{"formula": "Al-doped 3C-SiC (F-43m) with 6.25% of the Si sites substituted (3.0×10²¹ cm⁻³)", "case": "periodic dopants in the neutral charge state, lattice vectors of the r2SCAN-relaxed undoped host, spin-orbit effects omitted", "xc": "LAK on r2SCAN geometries", "remark": "not checked against measurements", "EF depth below EV (undoped host in the RBA, same hole density p) [eV]": 0.267, "g(EF) of the undoped host in the rigid-band model at equal hole concentration [per eV per cm³]": 1.6e+22}
{"formula": "methylated amorphous SiO2 (a model of SiOCH), with 2.8 Si-CH3 and 1.4 OH per nm²", "case": "reaction O-H* + Ru(EtCp)2 → O-Ru(EtCp)* + EtCpH (Ru(EtCp)2 = bis(ethylcyclopentadienyl)ruthenium) at a full inhibitor layer of butanoic acid (bound by nPrCOOH + OH* → C4H7O2* + H2O; 0.7 per nm²), 1.45 nm² cell, gas at 10 Pa", "xc": "transition-state theory on rev-vdW-DF2//r2SCAN+rVV10", "remark": "not checked against measurements; one patch of a glass that a learned potential made; the slab may have a lower form; with estimated vibrations", "log10 of the net turnover frequency in s⁻¹ at 150 °C, neglecting competing reactions": -25.2, "log10 of the net turnover frequency in s⁻¹ at 250 °C, neglecting competing reactions": -19.6, "log10 of the net turnover frequency in s⁻¹ at 350 °C, neglecting competing reactions": -15.9}
{"formula": "the Ni adatom on Al/Ni-terminated CsCl-type NiAl(110)", "case": "ideal cut", "xc": "r2SCAN", "remark": "this method missed its lab check on pure metals' adatoms; uses lower magnetic states in which it wasn't relaxed", "energy barrier to migration parallel to [001] [eV]": 0.42, "sum of formation and migration energies for diffusion along [001], stoichiometric composition at 300 °C [eV]": 1.92, "barrier height for migration crosswise to [001] [eV]": 0.42, "effective diffusion barrier across [001], formation energy plus migration barrier, stoichiometric crystal at 300 °C [eV]": 1.92}
{"formula": "the reaction WOCl4* + Zn* → WOCl3* + ZnCl* on W(110)", "xc": "RPBE//rev-vdW-DF2", "remark": "this method puts whole depositions too far uphill", "energy of reaction with all species adsorbed separately [eV]": -0.98}
{"formula": "GaAs", "case": "(Hᵢ–Be_{Ga}) defect complex, 0 charge state, C_3v configuration", "xc": "PBEsol at r2SCAN's lattice", "defect bond length d_H-As from a single-k-point calculation in the 64-site supercell [Å]": 1.566, "defect bond length d_Be-H from a single-k-point calculation in the 64-site supercell [Å]": 1.686}
{"formula": "zincblende GaN with 12.5% Hf and 4.17% charge-compensating vacancies on the cation sublattice", "case": "0 GPa, Ga₄₀Hf₆N₄₈ quasirandom supercell, single configuration", "xc": "LDA", "remark": "not checked against measurements", "energy relative to the wurtzite phase [meV per formula unit]": 40.5}
{"formula": "a-InGaZnO₄ obtained at a quenching rate of 3 K ps⁻¹", "case": "O atom (bonded to 4 In and 1 Zn at 2.14 to 2.42 Å), sample 4, generated by quenching, no defect introduced", "xc": "r2SCAN with semicore states", "remark": "such values missed their lab check; a learned potential made the glass", "oxygen-17 quadrupolar coupling C_Q [MHz]": -2.31}
{"formula": "ferroelectric orthorhombic HfO₂", "case": "(N_{O}–F_{O}) defect complex, ground-state configuration in each charge state", "xc": "HSE06", "remark": "the supercell may bias an open shell's anisotropy; not checked against measurements", "lowest eigenvalue of the elastic dipole tensor in charge state +1, with the Fermi level at the VBM (positive for lattice expansion) [eV]": 0.5, "intermediate principal value of the elastic dipole tensor (positive = expansive) for charge state +1, Fermi level at the VBM [eV]": 3.8, "elastic dipole tensor, max. principal value (q = +1, EF at VBM, > 0 for expansion) [eV]": 6.4}
{"formula": "O at an interstitial site in amorphous In-Ga-Zn oxide (In:Ga:Zn = 1:2:1 at. ratio)", "case": "at a site where it rests at charge 0 as a peroxide ion, with O bonded to Zn at 2.00 Å, Zn at 2.03 Å, Zn at 2.14 Å, and O bonded to Ga at 2.03 Å", "xc": "DD-PBE0", "remark": "a learned potential made the glass; not checked against measurements, and a related check on crystals missed; a single hole may be bound too weakly; one site in one model", "(0/−) acceptor level below the conduction band [eV]": 0.82, "(−/2−) double acceptor level below the conduction band [eV]": 2.20, "(0/−) acceptor level above the valence band [eV]": 3.06, "(−/2−) double acceptor level above the valence band [eV]": 1.68}
{"formula": "SnF₄ (001) surface", "case": "reaction Sn* + 4 F* + Hacac(g) → Sn vacancy + SnF3(acac)(g) + HF(g) at a top Sn atom (originally bonded to 6 F), cell area 1.65 nm²", "xc": "RPBE//r2SCAN+rVV10", "remark": "r2SCAN+rVV10 missed its lab check on which materials etch", "net reaction energy per atom removed [eV]": 1.33}
{"formula": "corundum (Al₂O₃)", "case": "(Hᵢ–F_{O}) defect complex, ground-state configuration in each charge state", "xc": "DD-r2SCAN", "remark": "not checked against measurements", "(0/2−) transition level above the valence band [eV]": 9.10, "pressure derivative of the (0/-2) level position above the valence-band maximum [meV/GPa]": 28, "pressure coefficient of the energy separation from the (0/-2) level up to the CBM [meV/GPa]": 22}
{"formula": "amorphous In-Ga-Zn oxide (In:Ga:Zn = 1:3:2)", "case": "Ga atom (bonded to 4 O; 1.99 Å from the defect) at an O vacancy holding one H (charge +1; as H on metal; the missing O was bonded to 3 Ga; nearest metals Ga at 1.7 Å, Ga at 1.9 Å, Ga at 2.0 Å, Zn at 3.5 Å and Zn at 3.5 Å)", "xc": "HSE06 on r2SCAN geometries", "remark": "such values missed their lab check; a learned potential made the glass", "⁷¹Ga C_Q [MHz]": 28.9}